Computed values

junction between GaSb and Al0.625Ga0.375Sb (substrate: GaSb(001)) by HSE06 + spin-orbit coupling => barrier height for electrons going from GaSb to Al0.625Ga0.375Sb 0.436 eV, barrier height for holes going from GaSb to Al0.625Ga0.375Sb 0.277 eV, calculated band gap E_g of GaSb 0.589 eV, calculated band gap E_g of Al0.625Ga0.375Sb 1.30 eV
junction between In0.6875Ga0.3125As and Al0.5625Ga0.4375As0.6875Sb0.3125 (substrate: In0.25Ga0.75As(001)) by HSE06 + spin-orbit coupling => barrier height for electrons going from In0.6875Ga0.3125As to Al0.5625Ga0.4375As0.6875Sb0.3125 1.02 eV, barrier height for holes going from In0.6875Ga0.3125As to Al0.5625Ga0.4375As0.6875Sb0.3125 0.0299 eV, calculated band gap E_g of In0.6875Ga0.3125As 0.505 eV, calculated band gap E_g of Al0.5625Ga0.4375As0.6875Sb0.3125 1.56 eV
junction between In0.375Ga0.625As0.875Sb0.125 and Al0.375Ga0.625As0.5625Sb0.4375 (substrate: InP(001)) by HSE06 + spin-orbit coupling => barrier height for electrons going from In0.375Ga0.625As0.875Sb0.125 to Al0.375Ga0.625As0.5625Sb0.4375 0.721 eV, barrier height for holes going from In0.375Ga0.625As0.875Sb0.125 to Al0.375Ga0.625As0.5625Sb0.4375 -0.00694 eV, calculated band gap E_g of In0.375Ga0.625As0.875Sb0.125 0.502 eV, calculated band gap E_g of Al0.375Ga0.625As0.5625Sb0.4375 1.22 eV
GaN/In0.125Al0.625Ga0.25N on GaN(0001) by HSE06 + spin-orbit coupling => barrier height for electrons going from GaN to In0.125Al0.625Ga0.25N 0.345 eV, calculated band gap E_g of GaN 3.22 eV, calculated band gap E_g of In0.125Al0.625Ga0.25N 3.82 eV
AlAs0.25Sb0.75/Hg0.25Zn0.75Te on GaAs0.125Sb0.875(110) by HSE06 + spin-orbit coupling (remark: this method failed a lab check: barrier for electrons) => barrier height for electrons going from AlAs0.25Sb0.75 to Hg0.25Zn0.75Te -0.193 eV
junction between In0.4375Ga0.5625As and In0.4375Al0.5625As0.625P0.375 (substrate: In0.375Al0.625As(001)) by HSE06 + spin-orbit coupling => barrier height for electrons going from In0.4375Ga0.5625As to In0.4375Al0.5625As0.625P0.375 0.740 eV, barrier height for holes going from In0.4375Ga0.5625As to In0.4375Al0.5625As0.625P0.375 0.429 eV, calculated band gap E_g of In0.4375Ga0.5625As 0.719 eV, calculated band gap E_g of In0.4375Al0.5625As0.625P0.375 1.89 eV
junction between Ge0.875Sn0.125 and Si0.3125Ge0.6875 (substrate: Si0.375Ge0.625(001)) by HSE06 + spin-orbit coupling => barrier height for electrons going from Ge0.875Sn0.125 to Si0.3125Ge0.6875 0.0429 eV, barrier height for holes going from Ge0.875Sn0.125 to Si0.3125Ge0.6875 0.580 eV, calculated band gap E_g of Si0.3125Ge0.6875 0.944 eV
junction between In0.5625Ga0.4375As and Al0.8125Ga0.1875As0.375Sb0.625 (substrate: InP(001)) by HSE06 + spin-orbit coupling => barrier height for electrons going from In0.5625Ga0.4375As to Al0.8125Ga0.1875As0.375Sb0.625 0.982 eV, barrier height for holes going from In0.5625Ga0.4375As to Al0.8125Ga0.1875As0.375Sb0.625 -0.170 eV, calculated band gap E_g of In0.5625Ga0.4375As 0.601 eV, calculated band gap E_g of Al0.8125Ga0.1875As0.375Sb0.625 1.41 eV
junction between GaN and AlN (substrate: Al0.375Ga0.625N(0001)) by HSE06 + spin-orbit coupling => barrier height for electrons going from GaN to AlN 1.37 eV, calculated band gap E_g of GaN 3.28 eV, calculated band gap E_g of AlN 5.29 eV [lab value: the interface of AlN with GaN: conduction band offset 2.1 eV (AlN's edge is the higher)]
junction between Si0.0625Ge0.90625Sn0.03125 and Si (substrate: Si(001)) by HSE06 + spin-orbit coupling => barrier height for electrons going from Si0.0625Ge0.90625Sn0.03125 to Si -0.342 eV, barrier height for holes going from Si0.0625Ge0.90625Sn0.03125 to Si 1.06 eV, calculated band gap E_g of Si0.0625Ge0.90625Sn0.03125 0.403 eV, calculated band gap E_g of Si 1.12 eV
junction between In0.375Ga0.625As and In0.6875Al0.3125P (substrate: In0.375Ga0.625As(001)) by HSE06 + spin-orbit coupling => barrier height for electrons going from In0.375Ga0.625As to In0.6875Al0.3125P 0.689 eV, barrier height for holes going from In0.375Ga0.625As to In0.6875Al0.3125P 0.556 eV, calculated band gap E_g of In0.375Ga0.625As 0.743 eV, calculated band gap E_g of In0.6875Al0.3125P 1.99 eV
junction between GaAs0.5Sb0.5 and Al0.9375Ga0.0625As0.4375Sb0.5625 (substrate: InP(001)) by HSE06 + spin-orbit coupling => barrier height for electrons going from GaAs0.5Sb0.5 to Al0.9375Ga0.0625As0.4375Sb0.5625 0.392 eV, barrier height for holes going from GaAs0.5Sb0.5 to Al0.9375Ga0.0625As0.4375Sb0.5625 0.349 eV, calculated band gap E_g of GaAs0.5Sb0.5 0.741 eV, calculated band gap E_g of Al0.9375Ga0.0625As0.4375Sb0.5625 1.48 eV
junction between In0.625Ga0.375As0.9375P0.0625 and InP (substrate: InP(001)) by HSE06 + spin-orbit coupling => barrier height for electrons going from In0.625Ga0.375As0.9375P0.0625 to InP 0.355 eV, barrier height for holes going from In0.625Ga0.375As0.9375P0.0625 to InP 0.434 eV, calculated band gap E_g of In0.625Ga0.375As0.9375P0.0625 0.595 eV, calculated band gap E_g of InP 1.38 eV
In0.8125Ga0.1875As/GaAs0.6875Sb0.3125 on In0.375Ga0.625As(001) by HSE06 + spin-orbit coupling => barrier height for electrons going from In0.8125Ga0.1875As to GaAs0.6875Sb0.3125 0.498 eV, barrier height for holes going from In0.8125Ga0.1875As to GaAs0.6875Sb0.3125 -0.159 eV, calculated band gap E_g of In0.8125Ga0.1875As 0.438 eV, calculated band gap E_g of GaAs0.6875Sb0.3125 0.778 eV
Si/Ge0.9375Sn0.0625 on Si0.8375Ge0.1625(110) by HSE06 + spin-orbit coupling (remark: a layer has next to no gap) => barrier height for electrons going from Si to Ge0.9375Sn0.0625 0.0703 eV, barrier height for holes going from Si to Ge0.9375Sn0.0625 -1.13 eV, calculated band gap E_g of Si 1.08 eV, calculated band gap E_g of Ge0.9375Sn0.0625 0.0207 eV
junction between In0.5625Al0.0625Ga0.375As and Al0.3125Ga0.6875As0.4375Sb0.5625 (substrate: InP(001)) by HSE06 + spin-orbit coupling => barrier height for electrons going from In0.5625Al0.0625Ga0.375As to Al0.3125Ga0.6875As0.4375Sb0.5625 0.784 eV, barrier height for holes going from In0.5625Al0.0625Ga0.375As to Al0.3125Ga0.6875As0.4375Sb0.5625 -0.348 eV, calculated band gap E_g of In0.5625Al0.0625Ga0.375As 0.691 eV, calculated band gap E_g of Al0.3125Ga0.6875As0.4375Sb0.5625 1.13 eV
junction between GaSb and In0.0625Al0.9375As (substrate: In0.555Ga0.445As(001)) by HSE06 + spin-orbit coupling => barrier height for electrons going from GaSb to In0.0625Al0.9375As -0.245 eV, barrier height for holes going from GaSb to In0.0625Al0.9375As 1.24 eV, calculated band gap E_g of GaSb 0.653 eV, calculated band gap E_g of In0.0625Al0.9375As 1.65 eV
Al0.4375Ga0.5625As0.375P0.625/MgS on GaAs(110) by HSE06 + spin-orbit coupling (remark: this method failed a lab check: barrier for electrons) => barrier height for electrons going from Al0.4375Ga0.5625As0.375P0.625 to MgS 0.239 eV
junction between Al0.6875Ga0.3125N and AlN (substrate: Al0.54Ga0.46N(10−10)) by HSE06 + spin-orbit coupling => barrier height for electrons going from Al0.6875Ga0.3125N to AlN 0.467 eV, calculated band gap E_g of Al0.6875Ga0.3125N 4.67 eV, calculated band gap E_g of AlN 5.49 eV
junction between CdTe and Hg0.1875Zn0.125Cd0.6875Te (substrate: CdTe(001)) by HSE06 + spin-orbit coupling => barrier height for electrons going from CdTe to Hg0.1875Zn0.125Cd0.6875Te -0.206 eV, barrier height for holes going from CdTe to Hg0.1875Zn0.125Cd0.6875Te -0.125 eV, calculated band gap E_g of CdTe 1.27 eV, calculated band gap E_g of Hg0.1875Zn0.125Cd0.6875Te 0.936 eV
junction between In0.875Ga0.125As0.4375P0.5625 and In0.3125Al0.6875As (substrate: InP(001)) by HSE06 + spin-orbit coupling => barrier height for electrons going from In0.875Ga0.125As0.4375P0.5625 to In0.3125Al0.6875As 0.693 eV, barrier height for holes going from In0.875Ga0.125As0.4375P0.5625 to In0.3125Al0.6875As 0.0769 eV, calculated band gap E_g of In0.875Ga0.125As0.4375P0.5625 0.939 eV, calculated band gap E_g of In0.3125Al0.6875As 1.71 eV
junction between InAs and Al0.875Ga0.125As0.4375Sb0.5625 (substrate: InP(001)) by HSE06 + spin-orbit coupling => barrier height for electrons going from InAs to Al0.875Ga0.125As0.4375Sb0.5625 1.13 eV, barrier height for holes going from InAs to Al0.875Ga0.125As0.4375Sb0.5625 0.0279 eV, calculated band gap E_g of InAs 0.319 eV, calculated band gap E_g of Al0.875Ga0.125As0.4375Sb0.5625 1.48 eV
junction between GaAs0.5Sb0.5 and In0.125Al0.875As (substrate: In0.14Ga0.86As(001)) by HSE06 + spin-orbit coupling => barrier height for electrons going from GaAs0.5Sb0.5 to In0.125Al0.875As 0.0365 eV, barrier height for holes going from GaAs0.5Sb0.5 to In0.125Al0.875As 1.07 eV, calculated band gap E_g of GaAs0.5Sb0.5 0.847 eV, calculated band gap E_g of In0.125Al0.875As 1.95 eV
junction between Zn0.625Cd0.375Se and Zn0.0625Mg0.9375S0.5625Se0.4375 (substrate: Zn0.75Cd0.25Se(001)) by HSE06 + spin-orbit coupling => barrier height for electrons going from Zn0.625Cd0.375Se to Zn0.0625Mg0.9375S0.5625Se0.4375 0.819 eV, barrier height for holes going from Zn0.625Cd0.375Se to Zn0.0625Mg0.9375S0.5625Se0.4375 1.12 eV, calculated band gap E_g of Zn0.625Cd0.375Se 1.84 eV, calculated band gap E_g of Zn0.0625Mg0.9375S0.5625Se0.4375 3.78 eV
junction between Zn0.0625Cd0.9375Se and MgS0.1875Se0.8125 (substrate: InP(001)) by HSE06 + spin-orbit coupling => barrier height for electrons going from Zn0.0625Cd0.9375Se to MgS0.1875Se0.8125 1.24 eV, barrier height for holes going from Zn0.0625Cd0.9375Se to MgS0.1875Se0.8125 1.01 eV, calculated band gap E_g of Zn0.0625Cd0.9375Se 1.36 eV, calculated band gap E_g of MgS0.1875Se0.8125 3.61 eV
junction between CaSnO3 and BiGa0.5In0.5O3 (substrate: SrHf0.25Ti0.75O3(001)) by a dielectric-dependent hybrid + spin-orbit coupling (remark: this method failed a lab check: barrier for electrons) => barrier height for electrons going from CaSnO3 to BiGa0.5In0.5O3 0.229 eV
junction between In0.5Al0.5As and In0.5Ga0.5As0.5Sb0.5 (substrate: InP(001)) by HSE06 + spin-orbit coupling => barrier height for electrons going from In0.5Al0.5As to In0.5Ga0.5As0.5Sb0.5 -0.190 eV, barrier height for holes going from In0.5Al0.5As to In0.5Ga0.5As0.5Sb0.5 -0.831 eV, calculated band gap E_g of In0.5Al0.5As 1.43 eV, calculated band gap E_g of In0.5Ga0.5As0.5Sb0.5 0.409 eV
In0.5Al0.5As/In0.875Al0.125P on InP(001) by HSE06 + spin-orbit coupling => barrier height for electrons going from In0.5Al0.5As to In0.875Al0.125P -0.0570 eV, barrier height for holes going from In0.5Al0.5As to In0.875Al0.125P 0.201 eV, calculated band gap E_g of In0.5Al0.5As 1.43 eV, calculated band gap E_g of In0.875Al0.125P 1.57 eV
junction between In0.375Ga0.625As and In0.1875Al0.8125As (substrate: In0.25Ga0.75As(001)) by HSE06 + spin-orbit coupling => barrier height for electrons going from In0.375Ga0.625As to In0.1875Al0.8125As 0.672 eV, barrier height for holes going from In0.375Ga0.625As to In0.1875Al0.8125As 0.506 eV, calculated band gap E_g of In0.375Ga0.625As 0.770 eV, calculated band gap E_g of In0.1875Al0.8125As 1.95 eV
junction between Hg0.6875Cd0.3125Te and Hg0.375Cd0.1875Mg0.4375Te (substrate: CdTe(001)) by HSE06 + spin-orbit coupling => barrier height for electrons going from Hg0.6875Cd0.3125Te to Hg0.375Cd0.1875Mg0.4375Te 0.704 eV, barrier height for holes going from Hg0.6875Cd0.3125Te to Hg0.375Cd0.1875Mg0.4375Te 0.399 eV, calculated band gap E_g of Hg0.6875Cd0.3125Te 0.105 eV, calculated band gap E_g of Hg0.375Cd0.1875Mg0.4375Te 1.21 eV
junction between In0.5625Ga0.4375As and Al0.625Ga0.375As0.125Sb0.875 (substrate: InP(110)) by HSE06 + spin-orbit coupling => barrier height for electrons going from In0.5625Ga0.4375As to Al0.625Ga0.375As0.125Sb0.875 0.734 eV, barrier height for holes going from In0.5625Ga0.4375As to Al0.625Ga0.375As0.125Sb0.875 -0.519 eV, calculated band gap E_g of In0.5625Ga0.4375As 0.608 eV, calculated band gap E_g of Al0.625Ga0.375As0.125Sb0.875 0.823 eV
In0.8125Ga0.1875As/Al0.1875Ga0.8125As0.125Sb0.875 on InAs(001) by HSE06 + spin-orbit coupling => barrier height for electrons going from In0.8125Ga0.1875As to Al0.1875Ga0.8125As0.125Sb0.875 0.878 eV, barrier height for holes going from In0.8125Ga0.1875As to Al0.1875Ga0.8125As0.125Sb0.875 -0.403 eV, calculated band gap E_g of In0.8125Ga0.1875As 0.262 eV, calculated band gap E_g of Al0.1875Ga0.8125As0.125Sb0.875 0.737 eV